First-principles data

| compound | system | functional | remark | result |
|---|---|---|---|---|
| amorphous 1:1:4 indium-gallium-zinc oxide | Ga atom (bonded to 4 O at 1.84 to 1.87 Å), quenched sample no. 4, free of defects | r2SCAN meta-GGA | such values missed their lab check; a learned potential made the glass | ⁷¹Ga C_Q 8.1 MHz; quadrupole asymmetry parameter η 0.41 |
| clean (110) surface of RuAl | Mo atom (bonded to 5 Cl, and to Al of the surface) of intact adsorbed MoCl5, adsorbate coverage of 1.00 per nm² | r2SCAN ΔSCF on r2SCAN+rVV10 geometries | not checked against measurements; at best metastable, as a reacted form is lower; about the mean of a spin-split line; may include a change of magnetic state; less sure for a transition metal in a compound | vacuum-referenced Mo 3d5/2 binding-energy shift from Mo bonded to 6 C in gas-phase molybdenum hexacarbonyl (using the adsorbate-free surface's work function) -1.58 eV; final-state (screening) part of the Mo 3d5/2 shift (relative to Mo bonded to 6 C in gaseous hexacarbonylmolybdenum, after adding the adsorbate-free surface's work function) -3.12 eV |
| amorphous InGaZnO4 of low density (5.24 g/cm³) | O atom (bonded to 1 Ga and 2 Zn; 3.41 Å from the defect) at an O vacancy holding one H (charge -1; as H on metal; the missing O was bonded to 2 Ga and 1 Zn; nearest metals Ga at 1.8 Å, Ga at 1.9 Å, Zn at 2.4 Å, Zn at 3.1 Å and Zn at 3.3 Å) | LAK on r2SCAN geometries | such values missed their lab check; a learned potential made the glass; metals trap two of the electrons, and in HSE06 such forms are almost never as stable as charge +1 | ¹⁷O quadrupolar coupling constant C_Q 4.26 MHz |
| decomposition of adsorbed SiHOCH(CH2N(CH3)2)(CH3) to adsorbed 1-dimethylamino-2-propoxide and adsorbed SiH on Ni(111) | dmap: 1-dimethylamino-2-propoxide | RPBE//rev-vdW-DF2 | - | energy barrier for the surface reaction from the adsorbed initial state 1.17 eV |
| Si–Ge bond cleavage in SiH(GeH3)F-GeH3 (a cluster model of SiGe) by F⁻ in aqueous solution | extra explicit waters: 3, etchant: 1 M, mechanism: associative | ωB97M-V/C-PCM//B3LYP-D4 | this method missed its lab check; no saddle was found, so a constrained structure stands in for it; in ωB97M-V/SMD it lies below a neighboring minimum, so is no barrier from that side | first transition-state free energy referenced to the reactants at infinite separation (silicon–fluorine bond formation, 25 °C) 40.5 kJ mol⁻¹ |
| WBr5* + SiI3* → WBr4* + SiBrI3* on tetragonal WSi2(112) (Si termination) | - | harmonic transition-state theory on r2SCAN+rVV10//rev-vdW-DF2 | the same calculation in rev-vdW-DF2 missed its lab check on barriers; only an estimate, as no saddle converged | log10 of the forward reaction rate per site in s⁻¹ at unit coverages and 200 °C 0.8; log10 of the forward reaction rate per site in s⁻¹ at unit coverages and 300 °C 2.9; log10 of the forward reaction rate per site in s⁻¹ at unit coverages and 400 °C 4.4 |
| clean (-111)-oriented monoclinic ZrO2 surface | C atom (bonded to O and Mo, and to O of the surface) of intact adsorbed Mo(CO)6, adsorbate coverage of 0.75 per nm² | PBEsol ΔSCF on r2SCAN+rVV10 geometries | its lab check passed, but had no case like this | C 1s binding energy (referenced to the vacuum level of the adsorbate-free surface, calibrated to one measured line) 292.00 eV |
| NH3_ad + Cl_ad → NH2_ad + HCl_ad on HfSi(210) (Si-terminated, b < c < a) | - | RPBE//rev-vdW-DF2 | freeing the products takes more than this barrier; a reactant or product has no intact minimum | activation energy relative to the separately adsorbed reactants 2.05 eV |
| a proton bound to O at the 180° domain wall on (010) in polar orthorhombic (Pca21) HfO2 | with the tetragonal pattern reversed and the polar layers in register, which is locally Pbca, charge +1, defect at (0.25, 0.25, 0.25) of the non-polar parent's cell, 4-fold O site, one defect per 53 Å² of wall | HSE06 on r2SCAN+rVV10 geometries | not checked against measurements; the proton changes its anion as the wall passes; uncorrected for its images' field, which can attract the wall | abs(ΔE) between the two domains 0.000 eV |
| wurtzite AlN with Mg on 25% of the cation sites and Zr on 25% of the cation sites, with the dopants filling adjacent basal planes in turn | stress-free, Al24Mg12Zr12N48 cell | r2SCAN+rVV10 | - | average Z*_Born(Mg) for directions perpendicular to c 1.93 e; Z*_33(Mg), mean, with axis 3 along c 1.81 e; average Z*_Born(Zr) for directions perpendicular to c 3.95 e; Z*_33(Zr), mean, with axis 3 along c 3.63 e; average Z*_Born(Al) for directions perpendicular to c 2.58 e; Z*_33(Al), mean, with axis 3 along c 2.95 e |
| dried a-SiO2 with strained, exposed Si atoms and 1.4 free OH groups per nm² | intact adsorbed MeSO3H, adsorbate coverage of 0.69 per nm² | r2SCAN on r2SCAN+rVV10 geometries | one small patch, and a learned potential made the glass; the surface is metastable, as it has a lower form; at best metastable, as a reacted form is lower | change in the vacuum energy level from the adsorbate-free to the adsorbate-covered surface -0.30 eV |
| amorphous 5:1:3 indium-gallium-zinc oxide | O atom (bonded to 2 In, 1 Ga and 1 Zn; 2.47 Å from the defect) at an O vacancy (charge 0; the missing O was bonded to 1 Ga and 2 Zn; nearest metals Ga at 1.6 Å, Zn at 1.7 Å, Zn at 1.7 Å, Zn at 3.0 Å and Zn at 3.2 Å) | HSE06 on r2SCAN geometries | such values missed their lab check; a learned potential made the glass | ¹⁷O quadrupolar coupling constant C_Q -2.86 MHz |